DFT results

| Compound | Symmetry | Theory | Result | measured |
|---|---|---|---|---|
| Ca2Pt3In | R-3m, No. 166 | PBEsol | shear modulus of elasticity 52 GPa; modulus of elasticity 135 GPa | - |
| Te8S | C2 | r2SCAN+rVV10 | shear modulus of elasticity 13 GPa; modulus of elasticity 33 GPa | - |
| CuFeSeS | Pmm2, No. 25 | r2SCAN | shear modulus of elasticity 24 GPa; modulus of elasticity 65 GPa | - |
| rock-salt ZnO | Fm-3m | r2SCAN | shear modulus of elasticity 75 GPa; modulus of elasticity 198 GPa | ZnO (P63mc): shear modulus = 45.6 GPa (polycrystal, 298 K), Young's modulus = 123.6 GPa (single crystal, 298 K) |
| ordered Ga0.25Al0.75As | P-43m, No. 215 | r2SCAN+rVV10 | shear modulus of elasticity 45 GPa; modulus of elasticity 113 GPa | - |
| Yb2Au3Al5 | Cmc2_1, No. 36 | r2SCAN | shear modulus of elasticity 43 GPa; modulus of elasticity 112 GPa | - |
| VB2 | I4_1/amd, No. 141 | r2SCAN | shear modulus of elasticity 241 GPa; modulus of elasticity 570 GPa | VB2 (P6/mmm): Young's modulus = 510 GPa |
| CrMnCo4GaSn | P4/mmm, No. 123 | r2SCAN | shear modulus of elasticity 96 GPa; modulus of elasticity 245 GPa | - |
| Ba2CuTeO6 | Cmc21 | r2SCAN+U | shear modulus of elasticity 52 GPa | - |
| Pb4Lu2O7 | P21 | r2SCAN | shear modulus of elasticity 20 GPa; modulus of elasticity 48 GPa | - |
| MgFeV2O7 | Cc | r2SCAN+U | shear modulus of elasticity 32 GPa; modulus of elasticity 81 GPa | - |
| FeVO3 | R3c, No. 161 | r2SCAN+U | shear modulus of elasticity 81 GPa; modulus of elasticity 217 GPa | - |